NbTaCN (P3m1, no. 156), 3/3 SL; PET-MAD-S 1.6 (machine-learned potential); formation energy: -0.9 eV/atom